Calculations on a perovskite CaTiO₃/CaZrO₃ (111) superlattice (2 and 2 cation planes in turn, stress-free) with r2SCAN+rVV10 (remark: not checked against measurements) yield an energy relative to 0.5 perovskite CaTiO3 + 0.5 perovskite CaZrO3 of 79.1 meV per formula unit.